{"formula": "pristine (0001) facet of Re", "case": "ordered monolayer of the amine C8H19N (R-NH2 → RNH2*, R = octyl), surface density 5.08 molecules per nm², 1 in each cell", "xc": "BEEF-vdW on rev-vdW-DF2 geometries", "remark": "not checked against measurements", "SAM formation energy per molecule vs the unfunctionalized surface and gas-phase precursor (negative if exothermic) [eV]": -0.97, "surface work function prior to functionalisation [eV]": 5.22}
{"formula": "adsorbate-free monoclinic HfO₂(1̄11) surface", "case": "ordered monolayer of the phosphonic acid C6H2F5O3P (R-PO(OH)2 → RPO3H* + H*, R = pentafluorophenyl, H* on a surface anion), surface density 2.29 molecules per nm², 1 in each cell", "xc": "optB88-vdW on rev-vdW-DF2 geometries", "remark": "not checked against measurements; protons moved, so the layer isn't quite the equation's product", "SAM formation energy per molecule vs the unfunctionalized surface and gas-phase precursor (negative if exothermic) [eV]": -4.15}
{"formula": "pristine (111) facet of Ni", "case": "ordered monolayer of the carboxylic acid C12H25NO2 (R-COOH → RCOO* + ½ H2, R = 11-aminoundecyl), surface density 5.5 molecules per nm², 2 in each cell", "xc": "optB88-vdW on rev-vdW-DF2 geometries", "remark": "not checked against measurements", "SAM formation energy per molecule vs the unfunctionalized surface and gas-phase precursor (negative if exothermic) [eV]": -2.33}
{"formula": "pristine (111) facet of Ag", "case": "ordered monolayer of the phosphonic acid C18H39O3P (R-PO(OH)2 → RPO3* + H2, R = octadecyl), surface density 4.63 molecules per nm², 1 in each cell", "xc": "BEEF-vdW on rev-vdW-DF2 geometries", "remark": "not checked against measurements", "SAM formation energy per molecule vs the unfunctionalized surface and gas-phase precursor (negative if exothermic) [eV]": -0.26, "surface work function prior to functionalisation [eV]": 4.64}
{"formula": "uncoated rutile-phase TiO₂(110)", "case": "ordered monolayer of the carboxylic acid C5H10O2 (R-COOH → RCOO* + H*, R = butyl, H* on a surface anion), surface density 5.23 molecules per nm², 2 in each cell", "xc": "optB88-vdW on rev-vdW-DF2 geometries", "remark": "not checked against measurements; sensitive to the slab's thickness; not every molecule is bonded to the surface; protons moved, so the layer isn't quite the equation's product", "SAM formation energy per molecule vs the unfunctionalized surface and gas-phase precursor (negative if exothermic) [eV]": -1.83}
{"formula": "unfunctionalized RuO₂(110)", "case": "ordered monolayer of the phosphonic acid C12H27O3P (R-PO(OH)2 → RPO3H* + H*, R = dodecyl, H* on a surface anion), surface density 2.55 molecules per nm², 1 in each cell", "xc": "BEEF-vdW on rev-vdW-DF2 geometries", "remark": "not checked against measurements; r2SCAN+rVV10's magnetism here may be an artefact; without spin, though the layer may be magnetic", "SAM formation energy per molecule vs the unfunctionalized surface and gas-phase precursor (negative if exothermic) [eV]": -3.56}
{"formula": "pristine (111) facet of Rh", "case": "ordered monolayer of the sulfonic acid C18H38O3S (R-SO3H → RSO3* + ½ H2, R = octadecyl), surface density 4.6 molecules per nm², 2 in each cell", "xc": "rev-vdW-DF2", "remark": "not checked against measurements", "SAM formation energy per molecule vs the unfunctionalized surface and gas-phase precursor (negative if exothermic) [eV]": -2.60, "reaction energy per unit area relative to the uncoated surface and gas-phase molecules (negative = favorable) [eV/nm²]": -11.9, "surface work function prior to functionalisation [eV]": 5.46}
{"formula": "unfunctionalized RuAl(110)", "case": "ordered monolayer of the thiol C11H24OS (R-SH → RS* + ½ H2, R = 11-hydroxyundecyl), surface density 3.99 molecules per nm², 1 in each cell", "xc": "BEEF-vdW on rev-vdW-DF2 geometries", "remark": "not checked against measurements; r2SCAN+rVV10's magnetism here may be an artefact", "SAM formation energy per molecule vs the unfunctionalized surface and gas-phase precursor (negative if exothermic) [eV]": -2.57, "surface work function prior to functionalisation [eV]": 4.91}
{"formula": "uncoated rutile-phase SnO₂(110)", "case": "ordered monolayer of the thiol C11H24OS (R-SH → RS* + H*, R = 11-hydroxyundecyl, H* on a surface anion), surface density 3.11 molecules per nm², 2 in each cell", "xc": "BEEF-vdW on rev-vdW-DF2 geometries", "remark": "not checked against measurements; sensitive to the slab's thickness", "SAM formation energy per molecule vs the unfunctionalized surface and gas-phase precursor (negative if exothermic) [eV]": -2.07}
{"formula": "unfunctionalized GaN(101̄0)", "case": "ordered monolayer of the thiol C6H5F9S (R-SH → RS* + H*, R = 1H,1H,2H,2H-perfluorohexyl, H* on a surface anion), surface density 2.03 molecules per nm², 1 in each cell", "xc": "optB88-vdW on rev-vdW-DF2 geometries", "remark": "not checked against measurements", "SAM formation energy per molecule vs the unfunctionalized surface and gas-phase precursor (negative if exothermic) [eV]": -3.50}
{"formula": "bare Ir(111)", "case": "ordered monolayer of the amine C6H7N (R-NH2 → RNH2*, R = phenyl), 5.24 molecules per nm², 2 per cell", "xc": "BEEF-vdW on rev-vdW-DF2 geometries", "remark": "not checked against measurements; a thicker slab probably binds a little more strongly; not every molecule is bonded to the surface", "SAM formation energy per molecule vs the unfunctionalized surface and gas-phase precursor (negative if exothermic) [eV]": -0.70}
{"formula": "adsorbate-free α-Al₂O₃(11̄02)", "case": "ordered monolayer of the amine C18H39N (R-NH2 → RNH2*, R = octadecyl), surface density 4.11 molecules per nm², 1 in each cell", "xc": "r2SCAN+rVV10 on rev-vdW-DF2 geometries", "remark": "not checked against measurements", "SAM formation energy per molecule vs the unfunctionalized surface and gas-phase precursor (negative if exothermic) [eV]": -3.41}
{"formula": "unfunctionalized MgO(100)", "case": "ordered monolayer of the alcohol C10H5F17O (R-OH → RO* + H*, R = 1H,1H,2H,2H-perfluorodecyl, H* on a surface anion), surface density 3.25 molecules per nm², 2 in each cell", "xc": "optB88-vdW on rev-vdW-DF2 geometries", "remark": "not checked against measurements; protons moved, so the layer isn't quite the equation's product", "SAM formation energy per molecule vs the unfunctionalized surface and gas-phase precursor (negative if exothermic) [eV]": -2.03}
{"formula": "uncoated rutile-phase GeO₂(110)", "case": "ordered monolayer of the alcohol C10H5F17O (R-OH → RO* + H*, R = 1H,1H,2H,2H-perfluorodecyl, H* on a surface anion), surface density 2.24 molecules per nm², 2 in each cell", "xc": "r2SCAN+rVV10 on rev-vdW-DF2 geometries", "remark": "not checked against measurements; sensitive to the slab's thickness", "SAM formation energy per molecule vs the unfunctionalized surface and gas-phase precursor (negative if exothermic) [eV]": -2.45}
{"formula": "unfunctionalized NiAl(110)", "case": "ordered monolayer of the thiol C11H25NS (R-SH → RS* + ½ H2, R = 11-aminoundecyl), surface density 3.46 molecules per nm², 2 in each cell", "xc": "r2SCAN+rVV10 on rev-vdW-DF2 geometries", "remark": "not checked against measurements", "SAM formation energy per molecule vs the unfunctionalized surface and gas-phase precursor (negative if exothermic) [eV]": -2.20, "surface work function prior to functionalisation [eV]": 4.87}
{"formula": "pristine (111) facet of Pd", "case": "ordered monolayer of the thiol C12H26S (R-SH → RS* + ½ H2, R = dodecyl), surface density 5.09 molecules per nm², 1 in each cell", "xc": "BEEF-vdW on rev-vdW-DF2 geometries", "remark": "not checked against measurements; r2SCAN+rVV10's magnetism here may be an artefact", "SAM formation energy per molecule vs the unfunctionalized surface and gas-phase precursor (negative if exothermic) [eV]": -1.55, "surface work function prior to functionalisation [eV]": 5.48}
{"formula": "pristine (100) facet of Cu", "case": "ordered monolayer of the carboxylic acid C7HF5O2 (R-COOH → RCOO* + ½ H2, R = pentafluorophenyl), surface density 2.63 molecules per nm², 1 in each cell", "xc": "BEEF-vdW on rev-vdW-DF2 geometries", "remark": "not checked against measurements", "SAM formation energy per molecule vs the unfunctionalized surface and gas-phase precursor (negative if exothermic) [eV]": -1.04, "surface work function prior to functionalisation [eV]": 4.74}
{"formula": "pristine (0001) facet of Ti", "case": "ordered monolayer of the carboxylic acid C11H5F17O2 (R-COOH → RCOO* + ½ H2, R = 1H,1H,2H,2H-perfluorodecyl), surface density 2.25 molecules per nm², 1 in each cell", "xc": "BEEF-vdW on rev-vdW-DF2 geometries", "remark": "not checked against measurements; r2SCAN+rVV10's magnetism here may be an artefact; a carboxylate has bent over, and binds through its carbon too; without spin, though the layer may be magnetic", "SAM formation energy per molecule vs the unfunctionalized surface and gas-phase precursor (negative if exothermic) [eV]": -5.21}